DFT results

We ran HSE06 on a Hf-for-Ti substitution (HfTi) (next to 2 As, 3 Ga and 10 Ti) in titanium gallium arsenide (Ti10Ga3As3) [P-62m, no. 189] (on 1 of 20 sublattice sites) and found that its density of states within about 0.4 eV of the Fermi level is 0.438 states/eV per atom. We ran rMS-RPBEl on In substituting for Au in Hf4IrAu [P4/mmm] (25% In) and found that its density of states within about 0.4 eV of the Fermi level is 0.586 states/eV per atom. We ran r2SCAN on a neutral Ru vacancy (next to 6 Ru, 6 Sc and 2 Ti) in Sc5TiRu6 [Cmmm] (36-atom cell) and found that its density of states within about 0.4 eV of the Fermi level is 0.707 states/eV per atom. We ran HSE06 on the neutral Nb vacancy (VNb) in NbW2Mo5 intermetallic [I4/mmm, no. 139] (32-atom supercell) and found that its density of states within about 0.4 eV of the Fermi level is 0.476 states/eV per atom. We ran LDA on platinum zinc silicide (Pt2ZnSi2) [C2/m, no. 12] and found that its density of states within about 0.4 eV of the Fermi level is 0.268 states/eV per atom. We ran r²SCAN+SOC on a Bi-for-Sb substitution (BiSb) in gold silver indium antimonide (Au7AgIn2Sb2) [C2/m, no. 12] (on 1 of 4 sublattice sites) and found that its density of states within about 0.4 eV of the Fermi level is 0.392 states/eV per atom. We ran HSE06 on the neutral Zr vacancy (VZr) in a sheet of zirconium chloride (ZrCl) (36-atom supercell) and found that its density of states within about 0.4 eV of the Fermi level is 0.281 states/eV per atom. We ran r2SCAN on a Br-for-S substitution (BrS) in Fe2SSe [P4mm, no. 99] (on 1 of 8 sublattice sites) and found that its density of states within about 0.4 eV of the Fermi level is 0.502 states/eV per atom, its spin polarisation near the Fermi level is -6.12 %, its net spin moment of the cell is 56.8 μB and its largest spin moment on one atom is 3.326 μB.